[r²SCAN+DMFT at 600 K with J = 0.2 eV and a fixed double counting] Nb2Fe [I4/mmm], j: 0.2, double counting: fixed, bands: r2scan, kelvin: 600: smaller of the magnetic-ion shares of the valence and conduction band edge states in DMFT, taken as 0 when no gap exists or a wide band sets it = 0.00 %